Calculated properties

* hydroxylated monoclinic ZrO₂(-111) surface (4.5 bridging OH/nm²), C atom (bonded to 3 H and C; one of 3 alike) of intact adsorbed (3-aminopropyl)triethoxysilane, coverage 0.75 per nm²: r²SCAN ΔSCF on r²SCAN+rVV10 geometries (remark: its lab check passed, but had no case like this; a bond of the surface opens) binding energy Eb of the carbon 1s level with respect to the vacuum level of the surface without adsorbates (calibrated to one measured line) 290.00 eV
* monoclinic HfO2 [P21/c], Nb on Hf's site next to Si on Hf's site, net spin 1 μB at charge +2 and 0 μB at charge +1: HISS (remark: the same atoms are lower as another defect) generalized coordinate change ΔQ, charge states +2/+1 3.28 amu^½ Å, ΔR_max between charge states +2 and +1 0.21 Å
* transition state for gas-phase ligand exchange between WBr₅ and BCl₃ to give WBr₄Cl and BBrCl₂, doublet path, step 1 of 2: ωB97X-D3(BJ) d(W–Br) for the bond broken by the reaction 2.51 Å, MBO(W–Br) for the bond broken during the reaction 0.88, d(B–Cl) for the bond broken by the reaction 1.83 Å, MBO(B–Cl) for the bond broken during the reaction 1.03, d(W–Cl) for the bond formed by the reaction 2.67 Å, Mayer bond order for the tungsten–chlorine bond established in the course of the reaction 0.36
* Ga vacancy near the interface between HfO₂ and GaAs(110), 7.1 Å into the GaAs from interface 2, the lower (110) face of GaAs against HfO2, at a site bonded to 4 As: r2SCAN meta-GGA (remark: one site in one model; shallow levels aren't counted; the defect moves or rebonds away from this site) stable defect charge at EF − EV = 0, with EV that of GaAs 1 e, lowest-energy charge state with the Fermi level at the GaAs CBM -3 e
* hydrolysis of the Zr–O bond in the ZrO₂ cluster model Zr(OH)₃-OZr(OH)₃ by H2O in aqueous solution, 3 further explicit waters, in pure water, hydrolysis: PBE0-D3(BJ)/SMD//B3LYP-D4 (remark: this method missed its lab check; the metal has fewer neighbors than in many solids, so may react far more easily than its film; the metal may hold too few waters; ωB97M-V's barriers on metals are below measured ones; forms with a further bridge, which can be much lower, were left out) Gibbs energy of activation at 25 °C taken as the largest increase from the reactants or any preceding minimum 45.8 kJ mol⁻¹, log10 of the pseudo-first-order Eyring rate constant per bond in s⁻¹ at 25 °C in pure water 4.8
* 4H-SiC (P63mc) with a substitutional Ti concentration of 3.0×10²¹/cm³ (6.25% of C lattice sites), periodic array of neutral dopants, site beside 4 Si (quasi-cubic), at the undoped r2SCAN lattice, site symmetry m, no spin-orbit coupling: LAK on r²SCAN geometries (remark: not checked against measurements; the structure may be peculiar to so small a cell) calculated centroid of the lowest in-gap impurity band above the VBM 0.92 eV, calculated lower edge of the lowest in-gap impurity band relative to the VBM 0.54 eV, calculated E_top − E_VBM of the lowest in-gap impurity band 1.22 eV, occupation of the lowest impurity band in the band gap 100 %, Ti site-projected fraction of the lowest impurity band in the gap 36 %, weight on atoms neighboring Ti of the lowest impurity band in the band gap 33 %
* α-cristobalite SiO₂(101) with a single-silanol density of 4.9 nm⁻², reaction O-Zr(NMe2)(OH)2* + H2O → O-Zr(OH)3* + HNMe2 (co-reactant's ligand exchange; following O-H* + Zr(NMe2)4 → O-Zr(NMe2)3* + HNMe2 and then O-Zr(NMe2)3* + H2O → O-Zr(NMe2)2(OH)* + HNMe2 and then O-Zr(NMe2)2(OH)* + H2O → O-Zr(NMe2)(OH)2* + HNMe2; the grafted Zr is bonded to one O and one OH of the surface), 1.63 nm² cell: r²SCAN+rVV10 (remark: charges from the smooth valence density) Bader charge QB (reacting Zr, TS) 2.65 e, Bader charge QB (reacting N, TS) -1.29 e, Bader charge QB (reacting O, TS) -1.33 e, Bader charge QB (reacting H, TS) 0.62 e
* an O vacancy with added 2 H near the interface of amorphous SiO2 on amorphous InGaZnO4, 2.2 Å into the amorphous InGaZnO4 from interface 2: HISS (remark: one site in one model; shallow levels aren't counted; the passivant doesn't stay bonded at the defect; a nearby site is lower; a lower state of another sort isn't counted; includes a wider rearrangement of the stack) most stable defect charge state with the Fermi energy at the amorphous InGaZnO₄ valence-band edge 4 e, q(EF = E_CBM), a-InGaZnO₄ 2 e
* gas-phase conversion of GeCl₄ to GeCl₃OC(CH₃)(O) via protonolysis by CH₃C(O)OH with release of HCl: CCSD(T)//ωB97X-D3(BJ) ΔH_rxn at 298 K 22.2 kJ mol⁻¹
* clean Si(111) 2×2 surface with Si adatoms, reaction PH2C(CH3)3(g) → PH2* + C(CH3)3* (dissociative adsorption; PH2 goes to the Si rest atom and C(CH3)3 to the Si adatom) at an adatom and the nearest rest atom (bare Si and bare Si), 1.54 nm² cell: r²SCAN+rVV10 P-Si bond length of the newly formed bond in the product 2.27 Å, C-Si bond length of the newly formed bond in the product 1.91 Å
* the reaction Ru(cymene)(chd)* → Ru(cymene)* + chd* on Ru(10-15) precovered with 5.9 O per nm², 1.69 nm² cell, chd: 1,3-cyclohexadiene, cymene: p-cymene: RPBE//rev-vdW-DF2 (remark: the barrier may be far too high, as the path may not begin at the reactant's lowest pose; the layer rearranges into a higher form than its reference, and a lower one may exist; the search may have missed a lower arrangement of the layer) ETS relative to the gas-phase reactant 0.94 eV, ETS(covered) − ETS(clean), both relative to the gas phase 2.76 eV
* ordered Sc₀.₁₂₅Al₀.₈₇₅N [Cm], Clᵢ, an ordered alloy: r2SCAN meta-GGA (remark: the guest may have taken a host atom's site; this charge state isn't settled) Bader charge on Cl for defect charge state q = +4 -0.93 e